DFT results

compound	space group	system	functional	remark	result
Ni(EtCp)2 adsorbed on Si-terminated NiSi2(111)	-	-	detailed balance with unit sticking on rev-vdW-DF2	this method missed its lab check on binding energies	log10(k_d/s⁻¹) for desorption at 200 °C 4.3; log10(k_d/s⁻¹) for desorption at 300 °C 7.1; log10(k_d/s⁻¹) for desorption at 400 °C 8.9
diamond cubic Si	No. 227	Au on a lattice site, charge +1, spin 1, about Cs symmetry, nucleus: Si with 4 Si at 2.35 to 2.36 Å, 5.95 Å from the atom with the most spin, mean of 2 alike	PBEsol on HSE06 geometries	the ground state is unsure; the isotropic part lacks core polarization	²⁹Si isotropic hyperfine coupling constant -7.47 MHz; anisotropic HF interaction constant b for ²⁹Si (defined by A∥ = a + 2b) -1.83 MHz
Si-O hydrolysis aided by F⁻ (aqueous, SiO₂ modeled as the cluster Si(OSiH₃)(OH)₂-OSiH₃)	-	3 further explicit waters, etchant at 1 mol/L, associative path	ωB97M-V/C-PCM//B3LYP-D4	this method missed its lab check; the change with temperature is unreliable	log10 k (Eyring, per bond, k in s⁻¹, 80 °C, 1 M etchant) 0.9
β-ZrSi	Cmcm	-	r2SCAN+rVV10//rev-vdW-DF2	-	formation enthalpy at 298 K including harmonic vibrational contributions -1.012 eV/atom
wurtzite AlN	P63mc	B on Al's site, charge 0, C3v symmetry	HSE06 at r2SCAN's lattice	-	⟨d(B–N)⟩ over 4 N neighbors of the defect B 1.672 Å
surface reaction cyclo[CH(SiCl₃)CHCHCHCH]* → (C5H5)* + SiCl₃* over the Ni/Si-terminated (111) plane of NiSi	-	-	harmonic transition-state theory on optB88-vdW//rev-vdW-DF2	the same calculation in rev-vdW-DF2 missed its lab check on barriers	log10 k_f(200 °C) in s⁻¹ 0.3; log10 k_f(300 °C) in s⁻¹ 2.7; log10 k_f(400 °C) in s⁻¹ 4.4; log₁₀(k_−1/s⁻¹), reverse step, per site with θ = 1 for each reacting adsorbate, T = 300 °C -4.7; log₁₀ of the surface reaction probability per collision from the gas phase at 300 °C -0.7
Se vacancy (V_Se) in an unsupported 1T-HfSe₂ monolayer	-	-	DFT-HSE06	such sites, shapes and spins missed their lab check	net spin magnetic moment (q = +2) 0.0 Bohr magnetons
Rh	No. 225	vacancy-trapped fluorine, F next to 9 Rh	PBEsol on rescaled r2SCAN geometries	not checked against measurements	ZPE-uncorrected E_bind(F_i–vacancy) with attraction taken as positive 3.64 eV; trapping energy of interstitial fluorine at the vacancy (positive if trapping is favourable, including r2SCAN zero-point energy) 3.70 eV
process HF + GeF(OH)₂(SiH₃) → GeF₂(OH)₂ + SiH₄ in the aqueous phase	-	undissociated molecules at 1 mol/L in pure water, no explicit solvent	LC-ωPBE-D3(BJ)/SMD//B3LYP-D4	checked against only a few measurements; the continuum hydrates HF too weakly	free energy of reaction ΔG_r (T = 25 °C) -30.2 kJ/mol
bixbyite In₂O₃	-	In-site Mn, on the 24d site with 6 O neighbours at a mean 2.19 Å	DFT-r2SCAN	a lower state may be missing	unpaired electron count at charge +1 3; unpaired electron count at charge 0 4; on-site magnetic moment of Mn in the +1 charge state, integrated over the PAW sphere 2.96 Bohr magnetons; on-site magnetic moment of Mn in the 0 charge state, integrated over the PAW sphere 3.76 Bohr magnetons
amorphous In-Ga-Zn oxide (In:Ga:Zn = 1:4:1)	-	O atom (bonded to 2 In and 2 Ga; 3.22 Å from the defect) at interstitial H (charge -1; as H on metal; nearest metals In at 1.9 Å, In at 2.0 Å, Zn at 2.8 Å, In at 2.9 Å and Ga at 3.2 Å)	HSE06 on r2SCAN geometries	such values missed their lab check; a learned potential made the glass; usually not the lowest form at this charge	¹⁷O C_Q 2.36 MHz
O vacancy near the interface of SiO₂ on both polar faces of 4H-SiC	-	2.6 Å into the amorphous SiO2 from interface 1, the Si face, (0001), of 4H-SiC against SiO2, at a site bonded to 2 Si	DFT-HSE06	one site in one model; not converged with the cell's size; this method missed its lab check	+2/0 CTL referenced to the 4H-SiC VBM 0.64 eV; E_CBM − ε(+2/0) in 4H-SiC 2.50 eV; +2/0 trap level above the valence band edge of amorphous SiO₂ 2.92 eV; conduction band minimum of amorphous SiO₂ minus the (+2/0) charge transition level 4.55 eV